Simulation summary

We ran r²SCAN+rVV10 on chalcopyrite ZnSiP2 (space group I-42d) and found that its elastic shear modulus is 60 GPa and its Young's modulus of elasticity is 149 GPa.
We ran r2SCAN on tetragonal cesium copper oxide (CsCu6O8) (space group P4_2/nmc) and found that its elastic shear modulus is 8 GPa and its Young's modulus of elasticity is 21 GPa.
We ran r²SCAN+rVV10 on rhombohedral zinc thorium nitride (ZnThN2) (space group R-3m) and found that its elastic shear modulus is 53 GPa and its Young's modulus of elasticity is 143 GPa.
When tetragonal lithium calcium arsenide (LiCaAs) (space group P4/nmm) is calculated with r²SCAN+rVV10, the elastic shear modulus is 38 GPa and the Young's modulus of elasticity is 91 GPa.
We ran r2SCAN on orthorhombic intermetallic Mg3RuGa2 (space group Immm) and found that its elastic shear modulus is 40 GPa and its Young's modulus of elasticity is 102 GPa.
We ran r2SCAN on monoclinic Si39C41 (space group C2) and found that its elastic shear modulus is 205 GPa and its Young's modulus of elasticity is 475 GPa.
We ran r2SCAN on hexagonal Pd2SbTe2 (space group P6_3/mmc) and found that its elastic shear modulus is 24 GPa and its Young's modulus of elasticity is 64 GPa.
When monoclinic praseodymium neodymium fluoride (PrNdF6) (space group C2) is calculated with r2SCAN, the elastic shear modulus is 49 GPa and the Young's modulus of elasticity is 130 GPa.